Crystal  System  Functional  Remark  Voronoi spin population of the atom [electrons]
low quartz (silica)  vacancy–Zr defect pair (V(O)–Zr(Si)), charge +1, spin 1/2, about C1 symmetry, nucleus: Si with 3 O at 1.58 to 1.59 Å, with the most spin  PBEsol on HSE06 geometries  this charge is never the stable one  0.423